{"compound": "clean Cu(111)", "system": "reaction [C6H12BO2]* + HfCl4 → Cl* + [C6H12BO2]HfCl3* at a full inhibitor layer of pinacolborane (bound by HBpin → BC6H12O2* + ½ H2; 2.7 per nm²), 1.48 nm² of surface per supercell", "method": "optB88-vdW//r²SCAN+rVV10", "remark": "not checked against measurements", "reaction energy to the adsorbed products, relative to the separated reactants [eV]": 0.57}
{"compound": "a-HfO2 slab with 6.7 surface OH per nm²", "system": "reaction [C4H9S]* + HfCp(OMe)3 → OMe* + [C4H9S]Hf(C5H5)(OMe)2 (HfCp(OMe)3 = (cyclopentadienyl)trimethoxohafnium) at a full inhibitor layer of butanethiol (bound by BuSH + OH* → C4H9S* + H2O; 3.3 per nm²), 1.19 nm² of surface per supercell", "method": "ωB97M-V//r²SCAN+rVV10", "remark": "not checked against measurements; in the adsorbed product the ligand only bridges to the surface; one patch of a glass that a learned potential made", "reaction energy to the adsorbed products, relative to the separated reactants [eV]": -0.90}
{"compound": "clean W(110)", "system": "reaction Mo(CO)6 → Mo(CO)6* (between the inhibitors) at a full inhibitor layer of (dimethylamino)dimethyl(octyl)silane (bound by SiMe2(nOct)(NMe2) → SiC11H26N* + CH3*; 1.3 per nm²), 1.48 nm² of surface per supercell", "method": "optB88-vdW//r²SCAN+rVV10", "remark": "not checked against measurements; the inhibitors move aside, over an unknown barrier", "reaction energy to the adsorbed products, relative to the separated reactants [eV]": -3.06}
{"compound": "β-Si3N4(0001) with 6.0 OH and 6.0 NH per nm²", "system": "reaction O-[C4H12NSi]* + MoCl5 → O-MoCl4* + [C4H12NSi]Cl at a full inhibitor layer of bis(dimethylamino)dimethylsilane (bound by SiMe2(NMe2)2 + H* → SiC4H12N* + C2H7N; 2.0 per nm²), 1.50 nm² cell", "method": "optB88-vdW//r²SCAN+rVV10", "remark": "not checked against measurements; the slab has a lower form", "reaction energy to the adsorbed products, relative to the separated reactants [eV]": 0.12}
{"compound": "amorphous MoO3 with 4.1 OH per nm² (a model of molybdenum's native oxide)", "system": "reaction O-H* + Mo(PhEt)2 → O-Mo(PhEt)(PhEt·H)* (Mo(PhEt)2 = bis(ethylbenzene)molybdenum), 1.46 nm² cell", "method": "rev-vdW-DF2//r²SCAN+rVV10", "remark": "not checked against measurements; one patch of a glass that a learned potential made; other bonds change too", "reaction energy to the adsorbed products, relative to the separated reactants [eV]": -1.17}
{"compound": "α-cristobalite SiO2(101) with a surface Si-H density of 4.9 nm⁻²", "system": "reaction Ru(PhEt)(Et-chd) → RuC16H22(H)* (in which its Ru-C bond parts, with what it took from the surface in brackets; Ru(PhEt)(Et-chd) = (1-ethyl-1,4-cyclohexadiene)(ethylbenzene)ruthenium), 1.63 nm² of surface per supercell", "method": "rev-vdW-DF2//r²SCAN+rVV10", "remark": "not checked against measurements", "reaction energy to the adsorbed products, relative to the separated reactants [eV]": -0.36}
{"compound": "clean TiN(100) surface", "system": "reaction Si2Cl6 → Si(SiCl3)Cl2* + Cl* at a full inhibitor layer of aniline (bound by aniline → C6H6N* + ½ H2; 4.5 per nm²), less one molecule per cell,, 1.78 nm² of surface per supercell", "method": "r²SCAN+rVV10", "remark": "not checked against measurements", "reaction energy to the adsorbed products, relative to the separated reactants [eV]": -1.38}
{"compound": "clean Ru(0001)", "system": "reaction AlHMe2 → AlCH4* + CH2* + H* (in which further bonds part too; AlHMe2 = hydridodimethylaluminium), 1.01 nm² of surface per supercell", "method": "r²SCAN+rVV10", "remark": "not checked against measurements", "reaction energy to the adsorbed products, relative to the separated reactants [eV]": -3.99}
{"compound": "amorphous WO3, OH coverage 4.1 nm⁻² (native WOx model)", "system": "reaction C5H13O2Si* + H* → C3H8 + C2H6O2Si* at a full inhibitor layer of trimethoxy(propyl)silane (bound by Si(nPr)(OMe)3 + H* → SiC5H13O2* + CH4O; 2.0 per nm²), 1.46 nm² of surface per supercell", "method": "rev-vdW-DF2//r²SCAN+rVV10", "remark": "r2SCAN+rVV10 missed its lab check on layers' densities and losses; one patch of a glass that a learned potential made", "reaction energy to the adsorbed products [eV]": 1.61}
{"compound": "clean Mo(110)", "system": "reaction Mo(CO)6 → Mo(CO)5* + CO* at a full inhibitor layer of acetic acid (bound by AcOH → C2H3O* + O* + ½ H2; 3.9 per nm²), less one molecule per cell,, 1.54 nm² of surface per supercell", "method": "rev-vdW-DF2//r²SCAN+rVV10", "remark": "not checked against measurements", "reaction energy to the adsorbed products, relative to the separated reactants [eV]": -1.48}
{"compound": "Si(100)-(2×1), with one H on each dimer atom, carrying the product of Ru(dmbd)(CO)3 → Ru(dmbd)(CO)2* + CO", "system": "reaction Ru(dmbd)(CO)2* + H2 → RuH(CO)2(dmbd·H)* (and then RuC8H12O2 leaves to the gas), 1.18 nm² cell", "method": "HSE06-D3(BJ)//r²SCAN+rVV10", "remark": "not checked against measurements", "reaction energy to the adsorbed products, relative to the separated reactants [eV]": 0.16, "reaction energy between isolated reactants and isolated products [eV]": 0.66, "energy required to desorb the gaseous product [eV]": 0.49}